Simulation summary

We ran r2SCAN+rVV10 on Zr substitution at W paired with a neighbouring H adatom, free-standing 2D 2H-WS2 (remark: the same atoms are lower as another defect; a lower bound, as the guest's own compounds aren't counted; not checked against measurements) and found that its W-rich formation energy of the neutral defect, with Zr and H chemical potentials set by hcp Zr and gaseous H2 is -0.34 eV and its S-rich formation energy of the neutral defect, with Zr and H chemical potentials set by hcp Zr and gaseous H2 is -2.89 eV.

We ran rev-vdW-DF2 on O_i (intralayer) in free-standing monolayer 2H-WSe2 (remark: not checked against measurements) and found that its neutral defect formation energy referenced to O2 gas is -0.49 eV.

We ran r2SCAN+rVV10 on the O_Te–V_Te complex with the vacancy across the layer in free-standing monolayer 2H-MoTe2 (remark: a lower bound, as the guest's own compounds aren't counted; not checked against measurements) and found that its E_f (q = 0, Mo-rich, μ_O from O2 gas) is -0.46 eV and its E_f (q = 0, Te-rich, μ_O from O2 gas) is 0.20 eV.

We ran rev-vdW-DF2 on the O_S–V_S complex with the vacancy across the layer in free-standing monolayer 2H-MoS2 (remark: a lower bound, as the guest's own compounds aren't counted; not checked against measurements) and found that its E_f (q = 0, Mo-rich, μ_O from O2 gas) is -1.30 eV and its E_f (q = 0, S-rich, μ_O from O2 gas) is 1.37 eV.

When isolated Bi adatom on an unsupported hBN monolayer is calculated with HSE06 (remark: lacks dispersion, which matters here; not checked against measurements), the charge-neutral formation energy relative to the elemental solid of Bi is 2.28 eV.

When F on S's site in free-standing monolayer GaS is calculated with rev-vdW-DF2 (remark: not checked against measurements), the neutral formation energy from F2 gas and α-S is -0.76 eV.

We ran rev-vdW-DF2 on Zr substituting for Mo in free-standing monolayer 2H-MoSe2 (remark: not checked against measurements) and found that its uncharged-defect formation energy (μ_Zr from hcp Zr, μ_Mo from bcc Mo) is -0.49 eV.

When C on Sb's site in free-standing monolayer antimonene (buckled honeycomb) is calculated with rev-vdW-DF2 (remark: not checked against measurements), the formation energy when neutral (from graphite and solid Sb) is 3.37 eV and the formation energy when neutral (with Sb from the monolayer itself and the rest from the elements) is 3.57 eV.